- amorphous HfO2 with 6.7 OH per nm², reaction O-H* + MoO2Cl2 → O-MoO2Cl* + HCl at a full inhibitor layer of bis(dimethylamino)dimethylsilane (bound by SiMe2(NMe2)2 + H* → SiC4H12N* + C2H7N; 1.7 per nm²), less one molecule per cell,, 1.19 nm² cell: optB88-vdW//r2SCAN+rVV10 (remark: not checked against measurements; a lower path may exist; from a constrained structure, not a true saddle; includes a rearrangement of the surface; one patch of a glass that a learned potential made; the top may be a constrained point on the way into the layer) ETS relative to the separated reactants -0.73 eV, shift of the transition-state energy by the inhibitor, inhibited less uninhibited surface, each at its best site 0.23 eV
- bare W(110) slab, reaction C4H10N* + H2 → BuNH2 + H* at a full inhibitor layer of butylamine (bound by BuNH2 → C4H10N* + ½ H2; 6.1 per nm²), surface cell area 1.48 nm²: optB88-vdW//r2SCAN+rVV10 (remark: r2SCAN+rVV10 missed its lab check on layers' densities and losses; a higher saddle may lie on the way) ETS relative to the separated reactants 0.62 eV, largest barrier from any local minimum along the path 1.83 eV
- amorphous SiO2 with 4.1 OH per nm², reaction [C2H3O2]* + Ru(cymene)(chd) → [C2H3O2]Ru(cymene)* + chd (Ru(cymene)(chd) = (1,3-cyclohexadiene)(p-cymene)ruthenium) at a full inhibitor layer of acetic acid (bound by AcOH + OH* → C2H3O2* + H2O; 3.4 per nm²), 1.45 nm² cell, gas at 10 Pa: transition-state theory on optB88-vdW//r2SCAN+rVV10 (remark: not checked against measurements; from a constrained structure, not a true saddle; one patch of a glass that a learned potential made; the products lie above the transition state; the slab has a lower form; with estimated vibrations) log10 of net reaction events per site per second at 150 °C, disregarding competing reactions -25.4, log10 of net reaction events per site per second at 250 °C, disregarding competing reactions -20.2, log10 of net reaction events per site per second at 350 °C, disregarding competing reactions -16.9
- bare Cu(111) slab, reaction Co(iPr-amd)2 → C16H33CoN4* + H* (by C-H scission; Co(iPr-amd)2 = bis(N,N'-diisopropylacetamidinato)cobalt), surface cell area 1.48 nm²: RPBE//r2SCAN+rVV10 (remark: r2SCAN+rVV10 missed its lab check on barriers; a lower, reacted state exists; the adsorbed molecule has a nearly broken bond) reaction barrier from the adsorbed state 0.81 eV
- clean (100)-oriented TiN surface, tricarbonyl(trimethylenemethane)ruthenium adsorbed on a full inhibitor layer of 1,3-diisopropylimidazol-2-ylidene (bound by IiPr → C9H15N2* + ½ H2; 1.7 per nm²), less one molecule per cell,, at a gas pressure of 10 Pa, in a 1.78 nm² simulation cell: transition-state theory on r2SCAN+rVV10 (remark: not checked against measurements; with estimated vibrations) log10 of the equilibrium site occupancy (fraction of sites) by the intact molecule at 250 °C, neglecting reactions -1.6
- bare Ru(0001) slab, reaction HfI4 → HfI3* + I* at a full inhibitor layer of acetic acid (bound by AcOH → C2H3O2* + ½ H2; 7.6 per nm²), less one molecule per cell,, at a gas pressure of 10 Pa, in a 1.57 nm² simulation cell: transition-state theory on r2SCAN+rVV10 (remark: not checked against measurements; from a constrained structure, not a true saddle; the top may be a constrained point on the way into the layer; with estimated vibrations) log10 of net reaction events per site per second at 250 °C, disregarding competing reactions -1.8, log10 of net reaction events per site per second at 350 °C, disregarding competing reactions -1.7